DFT results

| crystal | symmetry | theory | result |
|---|---|---|---|
| hexagonal YNi₂Sb | P6₃/mmc, No. 194 | r2SCAN meta-GGA | unscreened plasma energy of free electrons 4.08 eV; least unscreened plasma energy over polarisations 3.12 eV; lowest plasmon 14.51 eV; sunlight absorbed by an opaque piece 49 %; daylight through a 10 nm film 39 %; width of hyperbolic range 0.00 eV |
| La3CF5 | C2/c | r2SCAN meta-GGA | hole mass (at 4° from the normal to the ab plane) 7.0 m_e; hole mass (along b) 11 m_e; hole mass (at 4° from a) 12 m_e |
| tetragonal Ba₂LaPt | P4/nmm, No. 129 | r2SCAN meta-GGA | formation energy -0.63 eV/atom |
| tetragonal RbLi₂H₃ | I4/mmm, No. 139 | r2SCAN meta-GGA | mean electron effective mass 0.52 m_e |